Computed values

- TiNiBe4 [F-43m]: r2SCAN magnetization M 0.33 μB per atom
- rhombohedral hafnium tin telluride Hf2SnTe2 [R-3m]: r2SCAN+rVV10 magnetization M 0.00 μB per atom
- rhombohedral Ag3 B1 Cs2 H4 [R3m]: r2SCAN+rVV10 magnetization M 0.00 μB per atom
- tetragonal zirconium titanium arsenide ZrTiAs [I4/mmm]: r2SCAN+rVV10 magnetization M 0.00 μB per atom
- KNa2BN2 [I4/mmm]: r2SCAN magnetization M 0.00 μB per atom
- sp-beryllium phosphorus nitride: r2SCAN magnetization M 0.00 μB per atom
- Sr3Cu2S2F4 [R-3m]: r2SCAN magnetization M 0.00 μB per atom
- orthorhombic Cs1 H1 Nb2 O5 [Pna21]: r2SCAN magnetization M 0.00 μB per atom
- monoclinic sodium antimonite [C2/c]: r2SCAN+rVV10 magnetization M 0.00 μB per atom
- tetragonal hydrogen iodide [P42/n]: r2SCAN+rVV10 magnetization M 0.00 μB per atom
- α-Cs2CdI4 [P21/m]: r2SCAN+rVV10 magnetization M 0.00 μB per atom
- YSn [Pnma]: r2SCAN magnetization M 0.00 μB per atom
- ThPSe [P4/nmm]: r2SCAN+rVV10 magnetization M 0.00 μB per atom
- P2TeO7 [P-1]: r2SCAN+rVV10 magnetization M 0.00 μB per atom
- tetragonal Al4 P5 Si7 [P-4m2]: r2SCAN magnetization M 0.00 μB per atom
- tetragonal Li-Pt-Cu compound LiPtCu6 [P4/mmm]: r2SCAN magnetization M 0.00 μB per atom